First-principles data

Within RPBE//rev-vdW-DF2, the splitting of surface-bound HI into hydrogen and iodine adatoms on the (0001) face of ruthenium already carrying 2.9 CH2CHCH2 per square nanometer (surface cell area 1.02 nm²) (remark: the clean surface's value is doubtful) is found to have a TS energy shift, covered minus clean surface, gas-referenced of 0.40 eV.